First-principles data

Ru(C6H6)(chd) adsorbed on Ru(10-15) precovered with 5.9 O per nm², 1.69 nm² cell, chd: 1,3-cyclohexadiene
functional: r2SCAN+rVV10//rev-vdW-DF2
remark: the same calculation in rev-vdW-DF2 missed its lab check on clean surfaces; the layer rearranges into a higher form than its reference, and a lower one may exist; an adsorbate's ring lies on the surface, and has nearly left its metal; an adsorbed state may be short-lived; the search may have missed a lower arrangement of the layer
change in adsorption energy from the clean surface (positive if weaker): 1.03 eV

NbN [No. 187], vacancy-assisted Bi migration, on N's site, paired with a vacancy of N
functional: PBEsol on r2SCAN geometries
remark: not checked against measurements
solute-vacancy binding energy (positive if they attract): 0.55 eV

clean nickel (111) surface, ordered monolayer of the alkyne C12H5F17 (R-C≡CH → RCC* + ½ H2, R = 1H,1H,2H,2H-perfluorodecyl), 2.75 molecules per nm², 1 per cell
functional: BEEF-vdW on rev-vdW-DF2 geometries
remark: not checked against measurements; uncertain by about 0.2 μB
change in the ferromagnetic slab's spin moment on coating: -1.2 μB per molecule

layered hexagonal AlN co-doped with 16.7 cat% Ca and 16.7 cat% Sn, held flat, stress-free, one quasi-random Al32Ca8Sn8N48 cell
functional: r2SCAN+rVV10
remark: not checked against measurements
lattice constant a: 3.466 Å
lattice constant c: 4.422 Å

gaseous RhMe(CO)3, name: tricarbonyl(methyl)rhodium
functional: binary-encounter-Bethe (BEB) theory on G0W0 levels//ωB97X-D3(BJ)
remark: not checked against measurements
peak total electron-impact ionization cross section: 18.7 Å²
electron energy at the peak of the ionization cross section: 84 eV

θ-TaN(0001), with a full layer of NH in the places of the next N, N atom (in Cl3H2NTa; bonded to 2 H and Ta; accepting an H bond from N) of the adsorbed product of the step N-TaCl4* + NH2 → N-TaCl3(NH2)* + Cl (earlier: TaCl5 binds at N-H and loses Cl as HCl), coverage 1.12 per nm²
functional: PBEsol ΔSCF on r2SCAN+rVV10 geometries
remark: its lab check passed, but had no case like this; an idealized termination; the slab is probably too thin, so it may be 0.4 eV off; the product may have lower forms
core-level N 1s binding energy (from the Fermi level, calibrated to one measured line): 398.01 eV
core-level N 1s binding-energy shift (relative to the substrate's own line): -0.22 eV

Hf<sub>0.5</sub>Zr<sub>0.5</sub>O<sub>2</sub> (polar orthorhombic, Pca2_1) co-doped with La on 6.25% and Ce on 3.12% of cation sites, with charge-compensating vacancies on 1.56% of the O sublattice, stress-free, one quasi-random Zr15Hf14La2CeO63 cell, uniform polarization reversal through the tetragonal structure
functional: r2SCAN+rVV10
remark: the tetragonal structure is distorted
mean travel of the anions relative to the cations: 0.502 Å
effective charge of an anion over its travel: -1.96 e

ZrHfO<sub>4</sub> [No. 7], Ta substituting for Hf next to Ga substituting for Hf, polar orthorhombic phase, Hf and Zr in alternate (001) planes, charge +1, spin 1/2, about C1 symmetry, nucleus: O with 2 Hf at 2.03 to 2.23 Å and 1 Zr at 2.15 Å, 2.61 Å from the atom with the most spin
functional: PBEsol on HSE06 geometries
remark: a lower, rearranged state exists
isotropic ¹⁷O hyperfine coupling a: -10.1 MHz
axial ¹⁷O hyperfine coupling b (A∥ = a + 2b): -18.9 MHz
quadrupole coupling eQVzz/h of ¹⁷O: 1.77 MHz
net spin on the atom (in its Voronoi cell): 0.120 electrons

CH<sub>3</sub> adsorbate on a tetragonal WSi<sub>2</sub>(112) slab with Si termination and a pre-existing Br adlayer of 6.4 atoms nm⁻², 1.24 nm² cell
functional: RPBE//rev-vdW-DF2
remark: the same calculation in rev-vdW-DF2 missed its lab check on clean surfaces; the surface itself rearranges; the layer rearranges into a higher form than its reference, and a lower one may exist; the layer has a lower arrangement that the search missed
adsorption energy (negative if bound): -1.19 eV
change in adsorption energy from the clean surface (positive if weaker): 1.35 eV

gaseous ZnO, name: zinc monoxide
functional: ωB97M-V//ωB97X-D3(BJ)
remark: spin-contaminated
Zn 4s share of the orbital emptied by vertical ionization: 60 %
O 2p share of the orbital emptied by vertical ionization: 26 %
share of the orbital emptied by vertical ionization that lies outside the free atoms' occupied shells: 12 %
root-mean-square radius of the orbital emptied by vertical ionization: 1.7 Å

layered hexagonal Al<sub>0.75</sub>Sc<sub>0.25</sub>N co-doped with 4.17 cat% Zn and 4.17 cat% Si, held flat, stress-free, one quasi-random Al32Sc12Si2Zn2N48 cell
functional: r2SCAN+rVV10
volume per cation site: 21.21 Å³
c/a ratio: 1.256

reaction in which the F⁻ anion, accompanied by the NH<sub>4</sub>⁺ cation, splits the Si–O bond of Si(CH<sub>3</sub>)<sub>2</sub>(OH)–OSi(OH)<sub>3</sub> (a cluster model of a low-dielectric-constant organosilicate) in water, 3 further explicit waters, etchant at 1 mol/L, its parts already together, associative path
functional: ωB97M-V/SMD//B3LYP-D4
remark: this method missed its lab check
electronic energy of the reactant complex relative to the separated reactants: -71.5 kJ/mol
electronic energy of the first transition state relative to the separated reactants (Si-F forms): -9.5 kJ/mol
electronic energy of the intermediate relative to the separated reactants (adduct): -30.6 kJ/mol
electronic energy of the second transition state relative to the separated reactants (Si-O breaks and H transfer): -2.3 kJ/mol
electronic energy of the product complex relative to the separated reactants: -38.5 kJ/mol

Ti diffusion along the Si-terminated 3C-SiC(111)/Cu(111) coincidence interface, matched at 13:9 surface cells, rotated by 13.9°, SiC strained by -1.4% and -1.4%
functional: DFT-PBEsol
remark: the same calculation in r2SCAN missed its lab check; an idealized interface
migration barrier of the pair of substitutional Ti and a vacancy on Cu sites (along [-101]): 1.36 eV
migration barrier of the pair of substitutional Ti and a vacancy on Cu sites (along [1-21]): 1.36 eV

water-solvated [As(H<sub>2</sub>PO<sub>4</sub>)<sub>2</sub>(OH)] complex, trigonal pyramidal, singlet, ligand bound by 2 phosphoryl O, protonated at phosphoryl O ×4; ligand, in any protonation state: phosphate
functional: ωB97M-V/SMD//B3LYP-D4 with 12 explicit outer waters
total intrinsic atomic orbital charge on the outer waters: 0.25 e

a-Si:H with 10 at.% H (H<sub>12</sub>Si<sub>108</sub> model), reaction Si-H + HCl → Si-Cl + H2 of one molecule with one Si-H bond, at one 1.49 Å bond picked for a low transition state, with the attacked Si bonded to H at 1.49, Si at 2.34, Si at 2.36 and Si at 2.37 Å, and the leaving H to 1 Si
functional: PBE0-D3(BJ) on r2SCAN+rVV10 geometries
remark: barely checked against measurements; a learned potential made the glass; other bonds change too; probably about 0.2 eV too low, to judge by coupled cluster on molecules; the highest of 3 saddles; a higher saddle may lie on the way
activation barrier (from the molecule's lowest state beside the bond): 1.18 eV

Al(CH<sub>3</sub>CH(CH<sub>2</sub>)CH<sub>3</sub>)2(N,N'-dimethylacetamidinate) adsorbed on RuAl(110) with mixed Al–Ru termination, Me-amd: N,N'-dimethylacetamidinate
functional: rev-vdW-DF2
remark: this method missed its lab check on binding energies
harmonic free energy of adsorption at 10 Pa (200 °C): -0.96 eV
harmonic free energy of adsorption at 10 Pa (300 °C): -0.59 eV
harmonic free energy of adsorption at 10 Pa (400 °C): -0.23 eV